{"formula": "ML WSSe (S side down) in contact with purple plague (111)", "xc": "r2SCAN+rVV10 with HSE06 band edges", "remark": "this method failed a lab check: a barrier's change between two contacts, against spectra", "electron barrier [eV]": 0.447, "hole barrier [eV]": 1.483}
{"formula": "P4₂/mnm magnesium fluoride (101)/R-3c iridium trifluoride (11-20) interface", "xc": "r2SCAN+rVV10", "work of separation [J/m²]": 2.26, "shortest distance across [Å]": 1.95, "interface dipole [eV]": -1.57}
{"formula": "P6₃mc cadmium sulfide (11-20)/P3₂21 CaIr₂P₂(10-10) interface", "xc": "r2SCAN+rVV10", "work of separation [J/m²]": 1.29, "shortest distance across [Å]": 2.36, "interface dipole [eV]": 1.54}
{"formula": "Pca2₁ zirconia(210)/I4₁/amd dimolybdenum nitride (101) interface, which rearranged", "xc": "r2SCAN+rVV10", "remark": "this method missed its lab check", "static permittivity of the film along the normal": 22.6}
{"formula": "Al0.0625Ga0.9375As0.0625Sb0.9375/AlSb on GaSb(001)", "xc": "HSE06 with spin–orbit coupling", "electron barrier from the first layer into the second [eV]": 0.497, "hole barrier from the first layer into the second [eV]": 0.397, "theoretical first layer's gap [eV]": 0.563, "theoretical second layer's gap [eV]": 1.456}
{"formula": "P-31m strontium metaantimonate (11-20)/Pnma germanium monosulfide (100) interface", "xc": "r2SCAN+rVV10", "work of separation [J/m²]": 0.60, "shortest distance across [Å]": 1.70, "interface dipole [eV]": 0.29}
{"formula": "nickel(111)/wurtzite-structured gallium nitride (10−10) stack", "xc": "r2SCAN+rVV10", "spacing [Å]": 1.92}
{"formula": "germanium(111)–TiGa₃ interface", "xc": "r2SCAN with HSE06 band edges", "remark": "this method failed its lab check", "electron barrier [eV]": 0.67, "hole barrier [eV]": -0.02}
{"formula": "3C-SiC(001)–tungsten disilicide interface", "xc": "r2SCAN with HSE06 band edges", "remark": "this method failed its lab check", "electron barrier [eV]": 0.66, "hole barrier [eV]": 1.56}
{"formula": "AlGaAs₂(110)–Zr₃Cu₄Si₂ interface", "xc": "r2SCAN", "interface energy [J/m²]": 0.42}
{"formula": "P6₃mc KSnAs(10-10)/F-43m gallium antimonide (110) heterojunction", "xc": "r2SCAN+rVV10 with HSE06 band edges", "valence offset (film less substrate) [eV]": -0.15, "conduction offset (film less substrate) [eV]": 0.09}
{"formula": "largely disordered W₃La gate electrode on amorphous hafnium oxide, with 2 O/nm² at the interface", "xc": "r2SCAN with HSE06 band edges", "remark": "a learned potential made the glass; doubtful", "hole barrier [eV]": 4.425}
{"formula": "Pmn2₁ Cu₂MgSiS₄(110)/Pnma SrCaGe(101) interface", "xc": "r2SCAN+rVV10", "work of separation [J/m²]": 0.99, "shortest distance across [Å]": 2.38, "interface dipole [eV]": 0.73}
{"formula": "I41/amd MoB(001) on Fd-3m C(100)", "xc": "r2SCAN+rVV10", "shortest distance across [Å]": 1.52, "interface dipole [eV]": -0.60}
{"formula": "Pbam red lead (110)/I4₁/amd zirconium silicate (100) interface", "xc": "r2SCAN+rVV10", "work of separation [J/m²]": 0.82, "shortest distance across [Å]": 2.02, "interface dipole [eV]": -1.41}
{"formula": "I4/mcm copper dialuminide (211)/R-3m RbNdO₂(10-14) interface", "xc": "r2SCAN+rVV10", "remark": "this method failed a lab check: work of separation", "work of separation [J/m²]": 1.03}